Computed values

Within PBEsol, a neutral O interstitial in PbPoMnO6 [P312] (27-atom cell) (remark: doubtful: it relaxed to a cell whose proportions differ from the given one's by over 8%) is found to have a calculated energy of the lowest unoccupied state relative to the highest occupied state of 0.000 eV.
Ta₃S₅ [P1] was studied in HSE06, where its calculated energy of the lowest unoccupied state relative to the highest occupied state equals 0.026 eV.
Within HSE06, a bismuth dopant on a tin site (BiSn) in ZnAl₂SnN₄ [Pm] (1 in 4) is found to have a calculated energy of the lowest unoccupied state relative to the highest occupied state of 0.787 eV, a total magnetization of the cell of 1 μB and a maximum local spin moment of 0.325 μB.
Within optPBE-vdW, a neutral vacancy on the hydrogen sublattice (VH) in Cs₂PdH₂ [I4/mmm] (25-atom cell) is found to have a calculated energy of the lowest unoccupied state relative to the highest occupied state of 0.529 eV.
Sc substituting for Ti in TiCoPtAl [R3m] (1 in 8) was studied in r2SCAN+rVV10, where its calculated energy of the lowest unoccupied state relative to the highest occupied state equals 0.000 eV.
Within LDA, a neutral sulfur-on-copper antisite defect (SCu) in Tl₂Cu₂ZrS₄ [C2/m] (27-atom cell) is found to have a calculated energy of the lowest unoccupied state relative to the highest occupied state of 0.000 eV.
Within HSE06, a neutral phosphorus-on-arsenic antisite defect (PAs) (site 2 of 4) in In₆NPAs₄ [C2] (36-atom cell) is found to have a calculated energy of the lowest unoccupied state relative to the highest occupied state of 0.146 eV.
As substituting for Sb (site 1 of 3) in SbTe [P-3m1] (1 in 24) was studied in LDA, where its calculated energy of the lowest unoccupied state relative to the highest occupied state equals 0.064 eV.
A neutral vacancy on the antimony sublattice (VSb) (site 7 of 8) in Ga₇AlSb₈ [R3m] (48-atom cell) was studied in PBEsol+D3(BJ), where its calculated energy of the lowest unoccupied state relative to the highest occupied state equals 0.000 eV.
A potassium dopant on a strontium site (KSr) in SrAu₄Sn [F-43m] (1 in 4) was studied in AM05, where its calculated energy of the lowest unoccupied state relative to the highest occupied state equals 0.000 eV.
Within B3LYP, O substituting for F (site 3 of 4) in NaVF4 [P21/c] (1 in 32) is found to have a calculated energy of the lowest unoccupied state relative to the highest occupied state of 2.424 eV, a total magnetization of the cell of 15 μB and a maximum local spin moment of 1.618 μB.
Within rVV10, a neutral tellurium-on-molybdenum antisite defect (TeMo) (next to 1 S, 3 Se and 2 Te) in Mo₄S₂Se₅Te [Pm] (24-atom cell) is found to have a calculated energy of the lowest unoccupied state relative to the highest occupied state of 0.153 eV.
Sr substituting for Ba in BaCu2S2 [I4/mmm] (1 in 5) was studied in HSE06, where its calculated energy of the lowest unoccupied state relative to the highest occupied state equals 1.610 eV.
Within HSE06, a neutral indium-on-gallium antisite defect (InGa) (site 3 of 4) in InGa₄NAs₄ [Cm] (30-atom cell) is found to have a calculated energy of the lowest unoccupied state relative to the highest occupied state of 0.155 eV.
Within r2SCAN, a neutral gallium interstitial (Gaᵢ) in In₆GaN₇ [Imm2] (28-atom cell) is found to have a calculated energy of the lowest unoccupied state relative to the highest occupied state of 0.000 eV.
Within AM05, a phosphorus dopant on an oxygen site (PO) (2-fold site) in lithium metaniobate [Pm] (1 in 18) is found to have a calculated energy of the lowest unoccupied state relative to the highest occupied state of 0.219 eV.
Within HSE06, BaMnGa3 [P4/mmm] is found to have a calculated energy of the lowest unoccupied state relative to the highest occupied state of 0.000 eV and a maximum local spin moment of 3.298 μB.
A neutral titanium-on-tellurium antisite defect (TiTe) in a sheet of ZrTiSe₂Te₂ (36-atom cell) was studied in HSE12, where its calculated energy of the lowest unoccupied state relative to the highest occupied state equals 0.334 eV.
Sn substituting for Ga (site 1 of 4) in In4Ga4SSe7 [Cm] (1 in 8) was studied in HSE06+D3(BJ), where its calculated energy of the lowest unoccupied state relative to the highest occupied state equals 0.000 eV.
Within LC-ωPBE, a vanadium dopant on a molybdenum site in MoPO₄ [Cmcm] (1 in 8) (remark: not the ground state) is found to have a calculated energy of the lowest unoccupied state relative to the highest occupied state of 7.896 eV, a total magnetization of the cell of 23 μB and a maximum local spin moment of 2.029 μB.
A neutral Si vacancy (site 4 of 4) in Ge3Si4 [R-3m] (42-atom cell) was studied in GFN1-xTB (tight binding), where its calculated energy of the lowest unoccupied state relative to the highest occupied state equals 0.000 eV.
An antimony dopant on a selenium site (SbSe) in lithium selenoindate [I4₁/amd] (1 in 16) was studied in r2SCAN, where its calculated energy of the lowest unoccupied state relative to the highest occupied state equals 0.000 eV.
SnHg₃Se₄ [I-42m] was studied in SCAN+rVV10, where its calculated energy of the lowest unoccupied state relative to the highest occupied state equals 0.183 eV.
A platinum dopant on a tungsten site (PtW) (next to 6 Se) in W₃MoSe₃Te₅ [P3m1] (1 in 9) was studied in r2SCAN (remark: doubtful: the moment doesn't fit the electron count, so bands are partly filled on this k-mesh), where its calculated energy of the lowest unoccupied state relative to the highest occupied state equals 0.000 eV.